Simulation summary

## α-cristobalite SiO2(101) with a single-silanol density of 4.9 nm⁻², band of the O-H stretch of hydrogen-bonded OH bonded to Si (the higher in wavenumber of 2 such; one mode per cell) at the reacting site after the step Ge-O-H* + HfCl4 → Ge-O-HfCl3* + HCl (earlier: GeCl4 binds at O-H and loses Cl as HCl, then H2O replaces the grafted group's Cl with OH, releasing HCl (three times)), 1.6 nm² per periodic cell
r2SCAN+rVV10 results
remark: not checked against measurements; the product may have lower forms
out-of-plane IR intensity per cell: 260 km/mol